Computed values

| Crystal | Symmetry | System | Theory | Remark | Result |
|---|---|---|---|---|---|
| Fe₂As₂N₃Br₃ | P1 | with the lattice vectors of Fe₂P₂N₃Br₃ | MS0 | - | directionally averaged hole effective mass (harmonic mean) 0.885 mₑ; max. atomic spin moment m_s 3.592 μ_B |
| L12 SnPt₃ | Pm-3m | - | HSE12s | - | D(E) averaged from about 0.2 eV below to about 0.2 eV above E_F 0.226 states/eV per atom; mean Fermi speed 3.983 10⁵ m/s |
| NiCoZr₂Si₂ | C2/m | - | PBEsol | - | volume 14.5 A^3/atom |
| SnNiAu₃Pt₃ | Amm2 | - | MS-PBEl | doubtful: it includes the strain energy of another functional's geometry | formation energy from the elements -0.09 eV atom⁻¹ |